According to r²SCAN with spin–orbit coupling, Ag2SrF8 (I-4, no. 82) has a valence spin splitting of 17 meV, a valence spin splitting coefficient α of 0.06 eV Å and a conduction spin splitting of 0.00 meV. According to r²SCAN with spin–orbit coupling, IrBrF2 (C2/m) has a valence spin splitting of 0.00 meV, a valence spin splitting coefficient α of 0.00 eV Å, a conduction spin splitting of 0.00 meV and a conduction spin splitting coefficient α of 0.00 eV Å. At the r²SCAN with spin–orbit coupling level, HgSiF6 (R-3, no. 148) shows a valence spin splitting of 0.00 meV, a valence spin splitting coefficient α of 0.00 eV Å, a conduction spin splitting of 0.00 meV and a conduction spin splitting coefficient α of 0.00 eV Å. At the r²SCAN with spin–orbit coupling level, oxammite ((NH4)2C2O4·H2O) shows a valence spin splitting of 0.00 meV and a conduction spin splitting of 0.00 meV. According to r²SCAN with spin–orbit coupling, Lu2Ba3O5Te (P4/mmm, no. 123) has a valence spin splitting of 0.00 meV, a valence spin splitting coefficient α of 0.00 eV Å, a conduction spin splitting of 0.00 meV and a conduction spin splitting coefficient α of 0.00 eV Å. According to r²SCAN with spin–orbit coupling, LaAlB2O6 (R-3, no. 148) has a valence spin splitting of 0.00 meV, a valence spin splitting coefficient α of 0.00 eV Å, a conduction spin splitting of 0.00 meV and a conduction spin splitting coefficient α of 0.00 eV Å. At the r²SCAN with spin–orbit coupling level, PbNa4F6 (Cmcm, no. 63) shows a valence spin splitting of 0.00 meV, a valence spin splitting coefficient α of 0.00 eV Å, a conduction spin splitting of 0.00 meV and a conduction spin splitting coefficient α of 0.00 eV Å. At the r²SCAN with spin–orbit coupling level, KBPO4F (Cc, no. 9) shows a valence spin splitting of 2 meV and a conduction spin splitting of 0.00 meV. At the r²SCAN with spin–orbit coupling level, RaCa2Y6O12 (P-6) shows a valence spin splitting of 0.00 meV and a conduction spin splitting of 0.00 meV. At the r²SCAN with spin–orbit coupling level, HfAg2Tl2Se4 (C2/m, no. 12) shows a valence spin splitting of 0.00 meV, a valence spin splitting coefficient α of 0.00 eV Å, a conduction spin splitting of 0.00 meV and a conduction spin splitting coefficient α of 0.00 eV Å. According to r²SCAN with spin–orbit coupling, Cd2SeO3F2 (Pnma, no. 62) has a valence spin splitting of 0.00 meV, a valence spin splitting coefficient α of 0.00 eV Å, a conduction spin splitting of 0.00 meV and a conduction spin splitting coefficient α of 0.00 eV Å. At the r²SCAN with spin–orbit coupling level, Rb2GeCl4F2 (C2/m, no. 12) shows a valence spin splitting of 0.00 meV, a valence spin splitting coefficient α of 0.00 eV Å, a conduction spin splitting of 0.00 meV and a conduction spin splitting coefficient α of 0.00 eV Å. According to r²SCAN with spin–orbit coupling, Tl2PbCeSe4 (P2/m) has a valence spin splitting of 0.00 meV, a valence spin splitting coefficient α of 0.00 eV Å, a conduction spin splitting of 0.00 meV and a conduction spin splitting coefficient α of 0.00 eV Å. At the r²SCAN with spin–orbit coupling level, hexagonal WSi2 (P6222) shows a valence spin splitting of 2 meV, a valence spin splitting coefficient α of 0.13 eV Å, a conduction spin splitting of 16 meV and a conduction spin splitting coefficient α of 0.44 eV Å. At the r²SCAN with spin–orbit coupling level, ReK2Rb2CsO6 (C2/m, no. 12) shows a valence spin splitting of 0.00 meV, a valence spin splitting coefficient α of 0.00 eV Å, a conduction spin splitting of 0.00 meV and a conduction spin splitting coefficient α of 0.00 eV Å. According to r²SCAN with spin–orbit coupling, AuSrBaP (F-43m, no. 216) has a valence spin splitting of 0.00 meV and a conduction spin splitting of 1 meV. At the r²SCAN with spin–orbit coupling level, In2Co4SrGe4 (I-42m, no. 121) shows a valence spin splitting of 32 meV, a valence spin splitting coefficient α of 0.18 eV Å, a conduction spin splitting of 4 meV and a conduction spin splitting coefficient α of 0.10 eV Å. At the r²SCAN with spin–orbit coupling level, Mo2RuSe4 (P-1, no. 2) shows a valence spin splitting of 0.00 meV, a valence spin splitting coefficient α of 0.00 eV Å, a conduction spin splitting of 0.00 meV and a conduction spin splitting coefficient α of 0.00 eV Å. At the r²SCAN with spin–orbit coupling level, CeTlLiBr6 (P-31c, no. 163) shows a valence spin splitting of 0.00 meV, a valence spin splitting coefficient α of 0.00 eV Å, a conduction spin splitting of 0.00 meV and a conduction spin splitting coefficient α of 0.00 eV Å. At the r²SCAN with spin–orbit coupling level, Bi2OS2 (C2/m, no. 12) shows a valence spin splitting of 0.00 meV, a valence spin splitting coefficient α of 0.00 eV Å, a conduction spin splitting of 0.00 meV and a conduction spin splitting coefficient α of 0.00 eV Å. At the r²SCAN with spin–orbit coupling level, MgInSb (Pnma) shows a valence spin splitting of 0.00 meV, a valence spin splitting coefficient α of 0.00 eV Å, a conduction spin splitting of 0.00 meV and a conduction spin splitting coefficient α of 0.00 eV Å. At the r²SCAN with spin–orbit coupling level, cubic HfP2O7 (Pa-3, no. 205) shows a valence spin splitting of 0.00 meV, a valence spin splitting coefficient α of 0.00 eV Å, a conduction split off energy of 0.028 eV, a conduction spin splitting of 0.00 meV and a conduction spin splitting coefficient α of 0.00 eV Å. According to r²SCAN with spin–orbit coupling, cryolite-type ScNa3Cl6 has a valence spin splitting of 0.00 meV, a valence spin splitting coefficient α of 0.00 eV Å, a conduction spin splitting of 0.00 meV and a conduction spin splitting coefficient α of 0.00 eV Å. According to r²SCAN with spin–orbit coupling, AuYSe2 (Ima2, no. 46) has a valence spin splitting of 48 meV, a valence spin splitting coefficient α of 0.38 eV Å, a conduction spin splitting of 83 meV and a conduction spin splitting coefficient α of 1.4 eV Å. At the r²SCAN with spin–orbit coupling level, La2Sb2O7 (P1, no. 1) shows a valence spin splitting of 6 meV, a valence spin splitting coefficient α of 0.06 eV Å, a conduction spin splitting of 0.00 meV and a conduction spin splitting coefficient α of 0.10 eV Å. According to r²SCAN with spin–orbit coupling, Rb2B10O14(OH)4·H2O (P-1, no. 2) has a valence spin splitting of 0.00 meV, a valence spin splitting coefficient α of 0.00 eV Å, a conduction spin splitting of 0.00 meV and a conduction spin splitting coefficient α of 0.00 eV Å. At the r²SCAN with spin–orbit coupling level, Al(NO3)3·6H2O (C2/c) shows a valence spin splitting of 0.00 meV, a valence spin splitting coefficient α of 0.00 eV Å, a conduction spin splitting of 0.00 meV and a conduction spin splitting coefficient α of 0.00 eV Å. At the r²SCAN with spin–orbit coupling level, ZnAl2Te2Se2 (P1) shows a valence spin splitting of 0.00 meV, a valence spin splitting coefficient α of 0.06 eV Å, a conduction spin splitting of 0.00 meV and a conduction spin splitting coefficient α of 0.14 eV Å. According to r²SCAN with spin–orbit coupling, CaY2Se4 (Cmcm) has a valence spin splitting of 0.00 meV, a valence spin splitting coefficient α of 0.00 eV Å, a conduction spin splitting of 0.00 meV and a conduction spin splitting coefficient α of 0.00 eV Å. According to r²SCAN with spin–orbit coupling, Cs2Pb2O3 (I213) has a valence spin splitting of 0.00 meV, a conduction spin splitting of 4 meV and a conduction spin splitting coefficient α of 0.21 eV Å. At the r²SCAN with spin–orbit coupling level, VYNaO4F (C2/m, no. 12) shows a valence spin splitting of 0.00 meV, a valence spin splitting coefficient α of 0.00 eV Å, a conduction spin splitting of 0.00 meV and a conduction spin splitting coefficient α of 0.00 eV Å. According to r²SCAN with spin–orbit coupling, Ta2OTe4Br10 (P-1, no. 2) has a valence spin splitting of 0.00 meV, a valence spin splitting coefficient α of 0.00 eV Å, a conduction spin splitting of 0.00 meV and a conduction spin splitting coefficient α of 0.00 eV Å.